First-principles data

| compound | symmetry | case | functional | result |
|---|---|---|---|---|
| MgAuZn2Se4 | No. 121 | +1.2% (001) biaxial strain | PBEsol | lowest q = 0 optical phonon frequency ν_opt (minus sign if imaginary) 37.23 cm-1 |
| LaPd4Zn | No. 65 | -3% (100) biaxial strain | HISS | lowest q = 0 optical phonon frequency ν_opt (minus sign if imaginary) 51.13 cm-1 |
| BaAuIn3 | No. 107 | +1% (110) biaxial strain | PBEsol | lowest q = 0 optical phonon frequency ν_opt (minus sign if imaginary) 44.50 cm-1 |
| TiZrCGe | No. 187 | - | PBEsol | lowest q = 0 optical phonon frequency ν_opt (minus sign if imaginary) 89.03 cm-1; basal-plane resistivity due to electron-phonon scattering at 300 K 18.98 μΩ cm; ρph(300 K) along c 43.67 μΩ cm; electron-phonon coupling parameter 0.309; electron mean free path at 300 K 7.713 nm |
| montroydite (HgO) | Pnma | +2% biaxial strain in the (001) plane | LDA | lowest q = 0 optical phonon frequency ν_opt (minus sign if imaginary) 36.84 cm-1 |
| TaPt5 | No. 65 | pressurized to 2 GPa | r2SCAN | lowest q = 0 optical phonon frequency ν_opt (minus sign if imaginary) 93.72 cm-1 |
| In2Al2PAs3 | No. 115 | - | PET-OMat-S (machine-learned potential) | lowest q = 0 optical phonon frequency ν_opt (minus sign if imaginary) 57.05 cm-1 |
| TaCu2Al3 | P4/mmm | - | PBEsol | lowest q = 0 optical phonon frequency ν_opt (minus sign if imaginary) 88.75 cm-1; basal-plane resistivity due to electron-phonon scattering at 300 K 24.84 μΩ cm; ρph(300 K) along c 26.23 μΩ cm; electron-phonon coupling parameter 0.622; electron mean free path at 300 K 5.899 nm |